First-principles data

Task: estimate the r²SCAN result for oxygen vacancy with incorporated chlorine near the interface of amorphous SiO2 on amorphous InGaZnO4, model 2 (1.3 Å into the a-InGaZnO4 from interface 2) (remark: one site in one model; shallow levels aren't counted).
Answer: q for E_VBM ≤ EF ≤ E_CBM in a-InGaZnO4 1 e

Q: What does HISS give for defect complex of an oxygen vacancy and an added fluorine atom near the a-Al2O3/a-InGaZnO4 heterointerface (0.7 Å into the a-InGaZnO4 from interface 2) (remark: one site in one model; shallow levels aren't counted)?
A: The q for E_VBM ≤ EF ≤ E_CBM in a-InGaZnO4 is 1 e.